Computed values

A Zr–Zr defect pair (Zr_Hf–Zr_Hf) in o-HfO₂ in Pca2₁ (charge -1, spin 1/2, about C1 symmetry, nucleus: Zr with 7 O at 2.08 to 2.40 Å, part of the defect, 3.23 Å from the atom with the most spin) was studied in DD-PBE0 on HSE06 geometries (remark: the electron may be partly the host's own), where its local spin population from Voronoi analysis equals 0.285 electrons. Within r2SCAN on HSE06 geometries, a Se–F defect pair (Se_Si–Fᵢ) in c-Si (charge 0, spin 1/2, about Cs symmetry, nucleus: Si with 4 Si at 2.34 to 2.36 Å, 5.79 Å from the atom with the most spin, mean of 2 alike) (remark: probably depends on the cell's size; sensitive to the k-mesh) is found to have a local spin population from Voronoi analysis of 0.004 electrons.